DFT results

Within r2SCAN+rVV10, the (11-26) surface of AgTe3 in R-3m is found to have a work function of 4.85 eV. Within DD-RSH-CAM with spin-orbit coupling, BaSrScGaO5 in Cc, monoclinic is found to have a computed band gap of 5.96 eV. ordered Ba0.5Ca0.5Sn3 in P4/mmm, tetragonal was studied in DFT-r2SCAN, where its volume equals 28.6 Å³ per atom. Be2TeSe in P-4m2 was studied in DFT-HSE06, where its net magnetic moment equals 0.00 μB per atom. Within DFT-HSE06, LiTa3O8 in C2/c is found to have a lattice thermal conductivity along a at 300 K by the Boltzmann equation in HSE06 of 2.47 W/(m K), a lattice thermal conductivity along b at 300 K by the Boltzmann equation in HSE06 of 2.45 W/(m K), a lattice thermal conductivity along c at 300 K by the Boltzmann equation in HSE06 of 3.35 W/(m K), a free path beyond which half of the heat is carried at 300 K by the Boltzmann equation in HSE06 of 16.8 nm, a mean lattice thermal conductivity with one isotope of each element at 300 K by the Boltzmann equation in HSE06 of 2.76 W/(m K) and a share of the heat-carrying phonons' scattering that is by four-phonon collisions at 300 K by the Boltzmann equation in HSE06 of 11.4 %. Within rev-vdW-DF2, Si2CS2 in I-4m2 is found to have a density of 2.68 g/cm³ and an energy above competing phases of 93 meV/atom. Within DFT-r2SCAN, LiUN2 in I41/amd, tetragonal is found to have a largest atomic moment of 0.95 μB, a magnetisation of 0.00 T and a lead of parallel spins over the best other order of -34 meV per magnetic atom. Na3BiSe3 in P213, cubic was studied in DFT-r2SCAN, where its formation energy equals -1.00 eV per atom. Within DFT-r2SCAN, CoRu in Pmma, orthorhombic is found to have a bulk modulus of 249 GPa. fergusonite gadolinium niobate was studied in Boltzmann equation in r2SCAN (remark: without scattering by spins), where its ratio of the best direction's lattice thermal conductivity to the worst's at 300 K by the Boltzmann equation in r2SCAN equals 1.34, its lattice thermal conductivity in its worst direction at 300 K by the Boltzmann equation in r2SCAN equals 3.85 W/(m K) and its mean lattice thermal conductivity in r2SCAN at 300 K equals 4.63 W/(m K). Within r2SCAN+rVV10, PbSe4 in P1, triclinic is found to have a volume of 28.6 Å³ per atom. Within DFT-r2SCAN, ScIrS3 in R-3, rhombohedral is found to have an electronic permittivity by r2SCAN of 12.76. Within DFT-r2SCAN, PaUTi in P63/mmc, hexagonal is found to have a volume of 20.1 Å³ per atom. carbon in Ia-3, cubic was studied in r2SCANh, where its computed band gap equals 3.40 eV. When C (diamond, Fd-3m) is measured, the band gap is 5.4 eV (298 K). Within DFT-PBEsol, Sr2AlGeO6 in Fm-3m, cubic is found to have a shear modulus of 107 GPa and a Young's modulus of 267 GPa. Within DFT-r2SCAN, CsBa2SiO4F in I4/mcm, tetragonal is found to have an electronic permittivity of 3.15, a lowest optical vibration at Γ of 49 cm⁻¹ and a highest vibration at Γ, with the longitudinal shift of 936 cm⁻¹. PbAl9P9Te2S36 in P1, triclinic was studied in r2SCAN+rVV10, where its formation energy equals -0.64 eV per atom. CsPbSb in P63mc, hexagonal was studied in r2SCAN+rVV10, where its formation energy equals -0.44 eV per atom. The (113) surface of GdAlNb2O6 in C2/m was studied in DFT-r2SCAN, where its surface energy equals 1.70 J/m². Within r2SCAN+D4, the (001) surface of Zr3Te4Se2 in C2/m is found to have a work function of 5.09 eV. Within r2SCAN+rVV10, CuHgCdInS4 in I-4 is found to have a volume of 23.0 Å³ per atom. Within DFT-HSE06, strontium tellurite in Pbcn, orthorhombic is found to have a formation energy of -1.94 eV per atom. Within DFT-r2SCAN, TiPd5Hg2 in P4/mmm, tetragonal is found to have a volume of 16.1 Å³ per atom. Zn4P2Te in Fd-3m, cubic was studied in r2SCAN+rVV10, where its shear modulus equals 39 GPa and its Young's modulus equals 98 GPa.